DFT results

We ran r2SCAN + Kubo-Greenwood on PBEsol geometries on randomly placed S atoms on Si sites in NiSi [Pnma] (3.1 per 100 lattice sites, or 6% of the Si sites, atoms at rest, averaged over directions) and found that its electrical resistivity in the T → 0 limit is 37.8 μΩ cm and its residual electrical resistivity normalized by defect concentration is 12 μΩ cm per % of sites.

When rhodium atoms randomly occupying ruthenium lattice sites in cubic RuAl [No. 221] (concentration 12% on the ruthenium sublattice, 6.1 per 100 sites overall, frozen ions, orientationally averaged) is calculated with PBEsol + Kubo-Greenwood, the electrical resistivity in the T → 0 limit is 4.2 μΩ cm and the residual electrical resistivity normalized by defect concentration is 0.68 μΩ cm per % of sites.

When O atoms randomly occupying interstitial sites in cubic Ni3Al [No. 221] (2.9 per 100 host sites, ferromagnetic initial configuration, static lattice, directionally averaged, two-current model) is calculated with r2SCAN + Kubo-Greenwood on PBEsol geometries (remark: not checked against measurements; spin mixing could raise it; any ferromagnetism of this host is weak, and may not be real; this functional tends to overestimate metals' moments), the electrical resistivity in the T → 0 limit is 81.4 μΩ cm and the residual electrical resistivity normalized by defect concentration is 28 μΩ cm per % of sites.

We ran PBEsol + Kubo-Greenwood on the amorphous phase of Co35Ti65 (melt-quenched, collinear FM start, phonons neglected, parallel-resistor sum over the spin channels) (remark: this method missed its lab check on glasses; spin mixing could raise it; a learned potential made the glass) and found that its resistivity at 0 K is 160 μΩ cm.

When the amorphous phase of W54N36O10 (static configuration from a melt quench) is calculated with r2SCAN + Kubo-Greenwood on PBEsol geometries (remark: this method missed its lab check on glasses; a learned potential made the glass), the resistivity at 0 K is 287 μΩ cm.

When sulfur atoms randomly occupying aluminum lattice sites in cubic Al [No. 225] (defect-to-lattice-site ratio 5.8:100, frozen ions, orientationally averaged) is calculated with r2SCAN + Kubo-Greenwood on PBEsol geometries (remark: many defects may have changed form on relaxing), the electrical resistivity in the T → 0 limit is 24.6 μΩ cm and the residual electrical resistivity normalized by defect concentration is 4.3 μΩ cm per % of sites.

We ran PBEsol + Kubo-Greenwood on the amorphous phase of Ru24W36N40 (static configuration from a melt quench) (remark: the same calculation in r2SCAN missed its lab check on glasses; a learned potential made the glass) and found that its resistivity at 0 K is 225 μΩ cm.

We ran PBEsol + Kubo-Greenwood on amorphous Ti72W18N10 (melt-quenched, atoms at rest) (remark: the same calculation in r2SCAN missed its lab check on glasses; a learned potential made the glass) and found that its resistivity at 0 K is 151 μΩ cm.

We ran r2SCAN + Kubo-Greenwood on PBEsol geometries on carbon atoms randomly occupying nickel lattice sites in trigonal Ni2Al3 [No. 164] (concentration 15% on the nickel sublattice, 6.0 per 100 sites overall, frozen ions, orientationally averaged) (remark: many defects may have changed form on relaxing; a cell changed shape, which a film might not allow) and found that its electrical resistivity in the T → 0 limit is 122 μΩ cm and its residual electrical resistivity normalized by defect concentration is 20 μΩ cm per % of sites.

We ran r2SCAN + Kubo-Greenwood on PBEsol geometries on O atoms randomly occupying interstitial sites in orthorhombic Co2Si [No. 62] (12.0 per 100 host sites, ferromagnetic initial configuration, static lattice, directionally averaged, two-current model) (remark: not checked against measurements; spin mixing could raise it; the host has few or slow carriers, so it may be off severalfold; any ferromagnetism of this host is weak, and may not be real; this functional tends to overestimate metals' moments) and found that its electrical resistivity in the T → 0 limit is 225 μΩ cm and its residual electrical resistivity normalized by defect concentration is 19 μΩ cm per % of sites.

When tin atoms randomly occupying molybdenum lattice sites in cubic Mo [No. 229] (defect-to-lattice-site ratio 6.0:100, frozen ions, orientationally averaged) is calculated with PBEsol + Kubo-Greenwood, the electrical resistivity in the T → 0 limit is 47.1 μΩ cm and the residual electrical resistivity normalized by defect concentration is 7.9 μΩ cm per % of sites.

When randomly placed Hf atoms on Cu sites in Cu [Fm-3m] (2.9 per 100 lattice sites, atoms at rest, averaged over directions) is calculated with PBEsol + Kubo-Greenwood, the electrical resistivity in the T → 0 limit is 25.7 μΩ cm and the residual electrical resistivity normalized by defect concentration is 8.9 μΩ cm per % of sites.